| Crystal | System | Method | Remark | Oxygen-17 quadrupolar coupling C_Q [MHz] | Electric field gradient asymmetry parameter |
|---|---|---|---|---|---|
| amorphous InGaZnO4 of low density (4.75 g/cm³) | O atom (bonded to 1 Ga and 2 Zn; 3.87 Å from the defect) at interstitial H (charge -1; as H on metal; nearest metals Ga at 1.6 Å, Ga at 2.0 Å, Ga at 2.8 Å, Zn at 3.3 Å and In at 3.4 Å) | r2SCAN meta-GGA | such values missed their lab check; a learned potential made the glass; usually not the lowest form at this charge | 5.29 | 0.10 |